Calculated properties

Task: estimate the r2SCAN shifted to the HSE06 gap result for PN2H (P212121).
Answer: onset of direct absorption at 1 per μm 6.35 eV, computed onset above band gap 0.08 eV, onset of direct absorption at 10 per μm 7.21 eV, direct absorption at 589 nm 0.00 per μm and efficiency of an ideal solar cell 0.5 μm thick by direct absorption 0.0 %

Q: What does r2SCAN shifted to the HSE06 gap give for SrRhF5 (P21/c)?
A: The onset of direct absorption at 1 per μm is 3.87 eV, the computed onset above band gap is 0.06 eV, the onset of direct absorption at 10 per μm is 4.08 eV, the direct absorption at 589 nm is 0.00 per μm and the efficiency of an ideal solar cell 0.5 μm thick by direct absorption is 0.1 %.

Task: estimate the r2SCAN shifted to the HSE06 gap result for AcAg(SeO3)2 (R-3).
Answer: onset of direct absorption at 1 per μm 5.26 eV, computed onset above band gap 0.12 eV, onset of direct absorption at 10 per μm 5.78 eV, direct absorption at 589 nm 0.00 per μm and efficiency of an ideal solar cell 0.5 μm thick by direct absorption 0.0 %

Task: estimate the r2SCAN+U+rVV10 shifted to the HSE06 gap result for Fr2VCl5F (I4mm).
Answer: onset of direct absorption at 1 per μm 3.31 eV, computed onset above band gap 0.50 eV, onset of direct absorption at 10 per μm 3.51 eV, direct absorption at 589 nm 0.00 per μm and efficiency of an ideal solar cell 0.5 μm thick by direct absorption 2.5 %